Calculated properties

dried amorphous SiO2 surface with strained, exposed Si and a free OH density of 1.4 nm⁻², reacted acetone (inserted into a surface Si-O bond), coverage 0.69 × 10¹⁴ cm⁻² / r2SCAN on r2SCAN+rVV10 geometries (remark: one small patch, and a learned potential made the glass; the surface is metastable, as it has a lower form; other products may be lower) / ΔE_vac (adsorbate-covered minus adsorbate-free surface): -0.35 eV
bare Si(100) slab with p(2×2) dimer buckling, reacted Pt(MeCp)Me3 (split into C8H13Pt (on Si) and CH3 (on Si)), coverage 0.85 × 10¹⁴ cm⁻² / r2SCAN on r2SCAN+rVV10 geometries (remark: other products may be lower) / ΔE_vac (adsorbate-covered minus adsorbate-free surface): -0.95 eV
amorphous HfO2 with 6.7 OH groups/nm², intact adsorbed H2O, coverage 0.84 × 10¹⁴ cm⁻² / r2SCAN on r2SCAN+rVV10 geometries (remark: one small patch, and a learned potential made the glass) / ΔE_vac (adsorbate-covered minus adsorbate-free surface): -0.32 eV
bare a-InGaZnO4, intact adsorbed AlEt3, coverage 0.86 × 10¹⁴ cm⁻² / r2SCAN on r2SCAN+rVV10 geometries (remark: one small patch, and a learned potential made the glass; at best metastable, as a reacted form is lower) / ΔE_vac (adsorbate-covered minus adsorbate-free surface): -0.53 eV
β-Si3N4(0001) (6.0 NH2/nm², 6.0 NH/nm²), reacted atomic S (turned into H2NS (with NH2 from the slab, on Si)), coverage 0.67 × 10¹⁴ cm⁻² / r2SCAN on r2SCAN+rVV10 geometries (remark: other products may be lower) / ΔE_vac (adsorbate-covered minus adsorbate-free surface): -0.01 eV
amorphous Al2O3 with 7.2 OH groups/nm², intact adsorbed NbCl5, coverage 0.90 × 10¹⁴ cm⁻² / r2SCAN on r2SCAN+rVV10 geometries (remark: one small patch, and a learned potential made the glass; the surface is metastable, as it has a lower form) / ΔE_vac (adsorbate-covered minus adsorbate-free surface): 0.81 eV